Computed values

Task: estimate the PBE+D2 result for NbCrCN (space group R3m) (remark: doubtful: it includes the strain energy of another functional's geometry).
Answer: formation energy per atom -0.58 eV atom⁻¹

Q: What does PBE+D3(BJ) give for Cs5RbCl6 (space group P-3m1)?
A: The formation energy per atom is -2.16 eV atom⁻¹.